Computed values

[r2SCAN meta-GGA] TiWAl2 [I4/mmm], (101) surface: γ_surf = 2.23 J m⁻²
[r2SCAN+rVV10] Pr3IrTe4(13-1) slab [Cc, monoclinic]: γ_surf = 0.83 J m⁻²
[r2SCAN+rVV10] BaSn3 [P63/mmc], (30-31) surface: γ_surf = 0.57 J m⁻²
[r2SCAN meta-GGA] Ga3BAs4(120) slab [Pmn21, orthorhombic]: γ_surf = 0.66 J m⁻²
[r2SCAN meta-GGA] Ni6IrSb(110) slab [Fm-3m, cubic]: γ_surf = 1.92 J m⁻²
[r2SCAN meta-GGA] CsC9(010) slab [C2/m, monoclinic]: γ_surf = 0.20 J m⁻²
[r2SCAN meta-GGA] Hf4Zr3SbO16(-212) slab [P1, triclinic]: γ_surf = 1.33 J m⁻²
[r2SCAN meta-GGA] Ni2ZnGe3 [C2221], (112) surface, no spin: γ_surf = 1.22 J m⁻²
[r2SCAN meta-GGA] Mo3ON(01-15) slab [P-3m1, trigonal] (remark: perhaps lowered by a distortion): γ_surf = 2.49 J m⁻²
[r2SCAN+rVV10] CsTlF3 [Fm-3m], (110) surface: γ_surf = 0.28 J m⁻²
[r2SCAN+rVV10] Cu3Ga3Al2(NH3)2Se9(100) slab [C2, monoclinic]: γ_surf = 0.23 J m⁻²
[r2SCAN meta-GGA] PrPa2O6(01-13) slab [P-3m1, trigonal]: γ_surf = 1.14 J m⁻²